Computed values

compound	space group	case	method	remark	Q (V_Ti mechanism, equilibrium, Ti-rich, from the most stable site) [eV]	Ti-rich equilibrium activation enthalpy of diffusion via V_N, with its most stable site as the zero of energy [eV]	N-rich equilibrium activation enthalpy of diffusion via V_Ti, with its most stable site as the zero of energy [eV]	Q (V_N mechanism, equilibrium, N-rich, from the most stable site) [eV]
TiN	Fm-3m	dissolved Al, rich limits set by the pure elements or spontaneous vacancies, ignoring other compounds	RPBE on r2SCAN geometries	the same calculation in r2SCAN missed its lab check	5.12	7.02	3.36	12.32